First-principles data

r2SCAN predicts that Co<sub>3</sub>Al<sub>3</sub>Si<sub>4</sub> (#229) has an average energy of a set of vacancies of 2.02 eV.
PBEsol gives D019 Fe<sub>3</sub>Ga an average energy of a set of vacancies of 1.89 eV.
r2SCAN predicts that Tb<sub>2</sub>Zn<sub>2</sub>Ga<sub>3</sub> (#63) has an average energy of a set of vacancies of 1.66 eV.
r2SCAN gives TiFe<sub>2</sub>Al<sub>5</sub> (#139) an average energy of a set of vacancies of 1.24 eV.